Q: What does PBEsol on HSE06 geometries give for Os on Hf's site in monoclinic HfO2 [P21/c] (charge +3, spin 1/2, about C1 symmetry, nucleus: Hf with 7 O at 2.03 to 2.27 Å, 3.46 Å from the atom with the most spin) (remark: hardly checked against measurements for such a metal; the isotropic part lacks core polarization)?
A: The isotropic hyperfine coupling constant of ¹⁷⁷Hf is 17.3 MHz and the ¹⁷⁷Hf anisotropic hyperfine parameter b (A∥ = a + 2b) is 2.25 MHz.